We ran hybrid DFT (HSE06) on the Sr<sub>Hf</sub>-F<sub>O</sub> complex in monoclinic hafnium dioxide (charge 0, spin 1/2, on the O site with 3 Hf at a mean 2.08 Å, about C1 symmetry, nucleus: Hf with 7 O at 2.04 to 2.23 Å, 3.08 Å from the atom with the most spin) (remark: this charge is never the stable one; the isotropic part lacks core polarization) and found that its isotropic hyperfine coupling constant of ¹⁷⁷Hf is -6.84 MHz and its ¹⁷⁷Hf dipolar HFC A<sub>dip</sub> (A∥ = A<sub>iso</sub> + 2A_dip) is -0.31 MHz.
We ran DD-PBE0 on HSE06 geometries on the V<sub>O</sub>-Y<sub>Zr</sub> complex in HZO in Pc (polar orthorhombic phase, Hf and Zr in alternate (001) planes, charge 0, spin 1/2, on the O site with 1 Hf and 2 Zr at a mean 2.11 Å, about C1 symmetry, nucleus: Hf with 6 O at 2.03 to 2.20 Å, with the most spin) (remark: the isotropic part lacks core polarization) and found that its isotropic hyperfine coupling constant of ¹⁷⁷Hf is 134 MHz and its ¹⁷⁷Hf dipolar HFC A<sub>dip</sub> (A∥ = A<sub>iso</sub> + 2A_dip) is 10.4 MHz.